Simulation summary

ZrAuTl [F-43m] by QSGW with the vertex -> bandgap Eg (QSGW + vertex) 0.40 eV, lowest direct QP bandgap (QSGW incl. vertex correction) 0.66 eV
CuBS2 [I-42d] by vdW-DF-cx -> net spin moment 0.00 Bohr magnetons per atom
NaSeO2F [Cc] by DFT (r2SCAN) (remark: without LO-TO splitting) -> highest optical phonon frequency at Γ 906 cm-1
Li3CrF6 [R3] by r2SCAN+U (remark: the magnetic order is undecided) -> largest site-resolved magnetic moment 2.41 μB, saturation magnetic polarisation Js 0.36 T, energy gain of the FM state over the most stable alternative spin configuration 0.0 meV per magnetic atom